Mn3Ta3C (P4/mmm) by r2SCAN → K0 150 GPa
Bi3Co (P21/c) by r²SCAN+rVV10 → cell volume per atom 26 Å^3/atom
CuNi2Si2 (P21/m) by r2SCAN → density ρ 6.83 g/cm³, E_coh 4.81 eV per atom, density of states at the Fermi level 0.304 per eV per atom
ZnCo8Ti3Si4 (Pm-3m) by r2SCAN → density ρ 7.19 g/cm³, ΔE vs. competing phases 14 meV/atom, E_coh 5.07 eV per atom, density of states at the Fermi level 0.22 per eV per atom
Pd3Si2S6 (R-3m) by rev-vdW-DF2 → magnetic moment 0.0 μB/atom
LaTiRuO6 (P312) by r²SCAN+U → density ρ 5.34 g/cm³, ΔE vs. competing phases -13 meV/atom
tungsten dioxydiiodide (WO2I2) (I4/m) by r²SCAN+D4 → density ρ 5.25 g/cm³, ΔE vs. competing phases 70 meV/atom [lab value: WO2I2 (monoclinic): density = 6.39 g/cm³ (298 K)]
Na2Zn2O3 (P41212) by HSE06 → calculated band gap 3.0 eV
AlFeY (Imma) by r2SCAN → calculated band gap 0.0 eV
Mn2LaGeSi (I4mm) by r2SCAN → density ρ 6.07 g/cm³, ΔE vs. competing phases 2 meV/atom, E_coh 4.43 eV per atom, density of states at the Fermi level 0.45 per eV per atom
V8C7 (Fmmm), no spin by r2SCAN → density ρ 5.75 g/cm³, E_coh 6.64 eV per atom, density of states at the Fermi level 0.628 per eV per atom [lab value: V8C7 (cubic, P4332): density = 5480 kg/m³]
CoMn4FeN4 (Cmmm) by r2SCAN → cell volume per atom 10 Å^3/atom
V4Si (P42/m) by r2SCAN → enthalpy of formation -0.4 eV per atom
Mn3NiC (Pm-3m) by r2SCAN → maximum atomic magnetic moment μ_max 2.93 Bohr magnetons, net magnetization 0.00 T, magnitude of the spin polarization at the Fermi level 0.00 %, min(E_non-FM) − EFM -28 meV per magnetic atom
ZnBeMn6Nb4 (11-22) (P-3m1) by r2SCAN → E_surf 2.3 J/m²
Fe3W2Ge (P63/mmc) by r²SCAN+rVV10 → maximum atomic magnetic moment μ_max 2.51 Bohr magnetons, net magnetization 1.13 T, magnitude of the spin polarization at the Fermi level 15 %, min(E_non-FM) − EFM 25 meV per magnetic atom